DFT results

* alpha-Al2O3, complex formed by fluorine at the oxygen position and yttrium at the aluminum position, charge 0, spin 1/2, about C1 symmetry, nucleus: Al with 5 O at 1.78 to 2.11 Å, 2.73 Å from the atom with the most spin: DD-PBE0 on HSE06 geometries (remark: this charge is never the stable one) e²qQ/h of ²⁷Al -13.5 MHz, atomic spin population (Voronoi partitioning) 0.303 electrons
* wurtzite AlN (P6_3mc, No. 186), manganese at the aluminum position, charge +2, spin 1, about C3v symmetry, nucleus: Al with 4 N at 1.89 Å, 5.02 Å from the atom with the most spin: hybrid DFT (HSE06) e²qQ/h of ²⁷Al -0.16 MHz, atomic spin population (Voronoi partitioning) 0.000 electrons